Compound, System, Theory, Remark, Result
klockmannite CuSe, geometry optimized at the r²SCAN level, PBEsol + Boltzmann transport with a constant mean free path, the same calculation in r2SCAN missed its lab check; so anisotropic that a polycrystal's value can lie far from the mean, apparent carrier concentration from the magnitude of the mean Hall coefficient at 295 K 1.06 ×10²² cm⁻³; Hall mobility μ_H at 295 K per nanometer of mean free path 2.39 cm²/Vs
interstitial fluorine in amorphous InGaZnO4 quenched at 3 K/ps, "charge -1, as a fluoride ion, with F bonded to In at 2.17 Å, In at 2.23 Å, Zn at 2.47 Å", r2SCAN meta-GGA, a learned potential made the glass, harmonic frequency of the defect's highest localized mode with the host clamped 358 cm^-1; q_Bader of that F -0.80 e
amorphous InGaZnO_x (In/Ga/Zn molar ratio 1/4/1), "O atom (bonded to 1 In, 2 Ga and 1 Zn; 3.16 Å from the defect) at an O vacancy (charge +2; the missing O was bonded to 2 In and 1 Ga; nearest metals Ga at 2.2 Å, In at 2.5 Å, In at 2.6 Å, Ga at 3.1 Å and In at 3.4 Å)", LAK on r²SCAN geometries, "such values missed their lab check; a learned potential made the glass; the sign means little, as η is near 1", ¹⁷O QCC (C_Q) -2.44 MHz
an isolated pair of neutral Rb and Ru atoms, "lowest electronic state found, the interaction energy over the bare nuclei's repulsion", scalar-relativistic r²SCAN, not checked against measurements, screening function at r = 2.2 Å 2.67e-05; screening function at r = 2.4 Å -2.88e-05; screening function at r = 2.6 Å -7.15e-05